DFT results

a-Sb11Te69Se11S9 (at.%) was studied in r2SCAN+rVV10 (remark: a learned potential made the glass), where its ρ equals 5.48 g/cm^3.
Within r2SCAN+rVV10, a-Al2O3–SrO (58.7 mol% Al2O3, 41.3 mol% SrO) (remark: a learned potential made the glass) is found to have a ⟨Z*⟩ of Al of 2.57 e, a ⟨Z*⟩ of O of -1.85 e and a ⟨Z*⟩ of Sr of 2.43 e.